Calculations on Rh3Ti4W [P4/mmm, No. 123] with TM yield an electronic density of states near the Fermi level (within about 0.4 eV) of 0.919 states/eV per atom.

Calculations on Cd7Se5Te2 [I-4m2, No. 119] with HISS yield a calculated max. energy gap near EF of 1.607 eV and a calculated energy of the lowest unoccupied state relative to the highest occupied state of 1.607 eV.

Calculations on Fr2Ga3 [Cm] with r2SCAN yield a lattice constant a of 8.914 Å, a b-axis lattice constant of 17.29 Å and a c lattice constant of 14.10 Å.

With PBEsol, we obtain for a (10-11)-cut slab of Cu2LaP2 (approximately 12 Å thick, indexed in the ordered unit cell, with Zr on the outermost La sites) an avg. NN distance rNN of 2.400 Å, an out-of-plane distance between the outermost atoms of 8.951 Å and a first-neighbor distance from a substitutional site to the film's host atoms of 2.567 Å.

With HISS, we obtain for the (001) surface of Ta6RhPt5 [Immm] (5.9 Å film) a work function Φ of 4.67 eV.

With r2SCAN, we obtain for a neutral vacant W site (VW) in ordered W0.5Mo0.5Ge2 [Cmmm, No. 65] (cell size N_atoms = 36) an average outward displacement of the defect's nearest neighbors of -0.039 Å and a maximum host-atom displacement of 0.058 Å.

Calculations on a (100)-oriented surface of CuRhSi2Zr [I-4m2, No. 119] (5.6 Å slab) with SG4 yield a work function Φ of 4.37 eV.

With SCAN, we obtain for Rb4RhO4 [C2/m] a strong optical absorption onset E_onset at 10 μm⁻¹ of 2.029 eV, a R(589 nm) of 25.29 %, an index of refraction at 589 nm of 2.806, an optical extinction coefficient at a wavelength of 589 nm of 0.733, an index of refraction at 193 nm of 2.032 and an optical extinction coefficient at a wavelength of 193 nm of 0.762.

Calculations on a substitutional Se impurity at the P site (SeP) (next to 6 Ti) in ordered Hf0.25Ti0.75As0.5P0.5 [P3m1, No. 156] (1/8 substitution) with r2SCAN+SOC yield a substitution energy of 0.44 eV.

Calculations on a neutral Hf-on-Ru antisite in HfRu3C [Pm-3m] (40-atom cell) with r2SCAN yield an electronic density of states near the Fermi level (within about 0.4 eV) of 0.350 states/eV per atom.

With HSE06, we obtain for a neutral P vacancy in B3N2P [C222] (72-atom cell) a calculated max. energy gap near EF of 1.281 eV, a calculated energy of the lowest unoccupied state relative to the highest occupied state of 1.062 eV, a total spin moment per cell of 1 Bohr magnetons and a highest spin magnetic moment among all atomic sites of 0.117 Bohr magnetons.

Calculations on a neutral vacant Sn site (VSn) in NiSnTe4 [P2/m, No. 10] (cell size N_atoms = 24) with PBEsol yield an electronic density of states near the Fermi level (within about 0.4 eV) of 0.548 states/eV per atom.

With r2SCAN+rVV10, we obtain for a substitutional Cu impurity at the Pb site (CuPb) in O3PbZr [Imma, No. 74] (1/8 substitution) (remark: doubtful: the cell isn't fully relaxed) a calculated max. energy gap near EF of 2.531 eV and a calculated energy of the lowest unoccupied state relative to the highest occupied state of 0.000 eV.

With r2SCAN, we obtain for a substitutional C impurity at the Ga site (CGa) (site 1 of 3) in Ga7Te10 [R32, No. 155] (1/14 substitution) a lattice constant a of 14.54 Å, a c lattice constant of 17.63 Å, an average distance from the dopant site to its 4 nearest neighbors of 2.275 Å and a lattice volume change on a per-atom basis of -2.902 %.

Calculations on a neutral vacant S site (Va(S)) (next to 2 Sn and 1 V) in S4SnV [P2/c, No. 13] (cell size N_atoms = 24) with rVV10 (remark: doubtful: this method may have relaxed the cell to another structure than the given one) yield an electronic density of states near the Fermi level (within about 0.4 eV) of 0.400 states/eV per atom, a near-EF spin polarization of 21.84 %, a total spin moment per cell of 1.959 Bohr magnetons and a highest spin magnetic moment among all atomic sites of 1.179 Bohr magnetons.

Calculations on a (11-20)-oriented surface of MnO6PbTe [P312, No. 149] (7.7 Å slab) with r2SCAN (remark: not the ground state) yield a highest spin magnetic moment among all atomic sites of 2.608 Bohr magnetons.

Calculations on a sheet of NbWMoSe6 [Cm] (2 layers) with r2SCAN+D3(BJ) yield an avg. NN distance rNN of 2.535 Å, an out-of-plane distance between the outermost atoms of 9.757 Å and an average spacing between adjacent layers of 6.391 Å.

With MS0, we obtain for LaMoO4 [I4_1/amd, No. 141] a magnetization M of 0.17 μB per atom.

Calculations on the (11-20) surface of FeCo3 [R-3m] (7.4 Å film) with HISS yield an electronic density of states near the Fermi level (within about 0.2 eV) of 0.160 states/eV per atom, a near-EF spin polarization of 54.53 % and a highest spin magnetic moment among all atomic sites of 3.370 Bohr magnetons.

With SCAN, we obtain for Pb substituting for Sn (9-fold site) in LaRh6Sn4 [P-6m2] (1 in 12) an electronic density of states near the Fermi level (within about 0.4 eV) of 0.471 states/eV per atom.

With r2SCAN, we obtain for Pb4SnSe2Te3 [Cm] a cell volume per atom of 32.5 Å³/atom.

Calculations on a (010)-oriented surface of PdPtSi2 [P2_1/m, No. 11] (3.6 Å slab) with LDA yield a work function Φ of 5.04 eV.

With HSE06, we obtain for AuCu4 [I4/mmm] a calculated band gap Eg of 0.00 eV.

Calculations on a substitutional Sc impurity at the Hf site (ScHf) (site 2 of 3) in Hf5Ru6Sn [Immm, No. 71] (10% Sc-doped) with r2SCAN yield an electronic density of states near the Fermi level (within about 0.4 eV) of 0.189 states/eV per atom.

With PBEsol, we obtain for a (110)-oriented surface of Hf3In4 [P4/mbm, No. 127] (14.3 Å slab) a work function Φ of 4.17 eV.

With PBEsol, we obtain for a substitutional Fe impurity at the Mg site (FeMg) in Cr3InMg2S8 [R-3m, No. 166] (1/4 substitution) (remark: not the ground state) a calculated energy of the lowest unoccupied state relative to the highest occupied state of 0.000 eV.

With HISS, we obtain for Ag5Ga6Mg [C2/m, No. 12] a calculated band gap Eg of 0.00 eV.

Calculations on a substitutional Al impurity at the Mn site (AlMn) (3-fold site) in C6Mn23 [Fm-3m, No. 225] (1/23 substitution) with PBEsol (remark: doubtful) yield a lattice constant a of 10.27 Å, an average distance from the dopant site to its 3 nearest neighbors of 2.126 Å and a lattice volume change on a per-atom basis of 0.715 %.

With MS1, we obtain for a substitutional Ga impurity at the Ge site (GaGe) (next to 6 Ni and 3 Pd) in GeNiPd [P31m, No. 157] (1/9 substitution) an electronic density of states near the Fermi level (within about 0.4 eV) of 0.358 states/eV per atom.

With PBEsol, we obtain for Ge2Ir2LaMg [P-3m1, No. 164] (remark: without LO-TO splitting) an ω_max(Γ) of 282 cm-1.

Calculations on the (11-20) surface of Hf2AsP [P63/mmc] (9.2 Å film) with HSE06 yield a work function Φ of 3.87 eV.

Calculations on a neutral vacant N site (VN) (site 4 of 4) in ordered Sc0.875Al0.125N [Pmmm, No. 47] (cell size N_atoms = 32) with r2SCAN yield an average outward displacement of the defect's nearest neighbors of 0.076 Å and a maximum host-atom displacement of 0.137 Å.